When VSnF<sub>5</sub> (Immm) (↑↓↑↓ spin stacking of (001) planes) is calculated with HSE06 (remark: doubtful: it includes the strain energy of another functional's geometry), the energy relative to the ferromagnetic start is 0.13 meV per V atom.